DFT results

orthorhombic Bi2La [Cmce], lattice parameters set to YBi2 values
functional: DFT-PBEsol
mean distance to the nearest neighbour: 3.120 Å
mean distance from the La site to its 9 nearest neighbours: 3.313 Å

cubic BiCsO3 [Pm-3m], uniaxial strain ∥ [001]: -2.4%
functional: PET-OMat-S (machine-learned potential)
volume: 17 Å³ per atom

tetragonal BBa2Cl17Zr6 [I4/m]
functional: DFT-PBE
computed band gap: 1.1 eV

orthorhombic AgSbSn8 [C222]
functional: MACE-MPA-0 (machine-learned potential)
energy of formation: 0.1 eV per atom

tetragonal Ca2O6TiZr [I4/m], lattice parameters set to Sr2ZrTiO6 values
functional: DFT-PBEsol
remark: doubtful
hole mass (harmonic mean over directions): 2.207 m_e

cubic CTi2 [Fd-3m], +0.8% (110) biaxial strain
functional: DFT-PBEsol
computed band gap: 0.0 eV

monoclinic CrSSe [P2/m]
functional: rev-vdW-DF2
remark: doubtful
energy of formation: -0.5 eV per atom

monoclinic Co3NiRuSi10 [Cm], +2% strain along [010], no Poisson relaxation
functional: DFT-r2SCAN
mean distance to the nearest neighbour: 2.318 Å
shortest distance from Ru to its first shell of neighbours: 2.424 Å
longest distance from Ru to its first shell of neighbours: 2.451 Å

orthorhombic GaSb3SeTe5 [Imm2]
functional: DFT-PBEsol
lattice constant a: 4.272 Å
lattice constant b: 6.128 Å
lattice constant c: 21.95 Å
density: 6.659 g/cm³
mean distance to the nearest neighbour: 3.001 Å
shortest distance from Ga to its first shell of neighbours: 2.963 Å

3R-MoS2 [R3m], -0.75% biaxial strain in the (0001) plane
functional: SevenNet-l3i5+D3(BJ) (machine-learned potential)
lowest optical phonon at the zone centre (negative if imaginary): 249.4 cm⁻¹

trigonal AgCaGaSb2 [P3m1]
functional: DFT-PBE
density of states within about 0.2 eV of the Fermi level: 0.279 states/eV per atom

orthorhombic HfPdSiW [Pmmm]
functional: DFT-PBE
energy of formation: -0.3 eV per atom

rhombohedral Ca3IrNiO6 [R-3c]
functional: DFT-r2SCAN
net moment: 0.1 μB per atom

zincblende AlP [F-43m], uniaxial strain ∥ [001]: +1.5%
functional: DFT-PBE
computed smallest direct gap: 3.014 eV
observed: unstrained AlP (F-43m): smallest direct gap 3.62 eV

PbAl2SnO6 [P4/mmm]
functional: DFT-PBE
remark: doubtful: it includes the strain energy of another functional's geometry
energy of formation: -1.7 eV per atom

hexagonal N2TaV [P-6]
functional: PET-OMAD-S (machine-learned potential)
volume: 10 Å³ per atom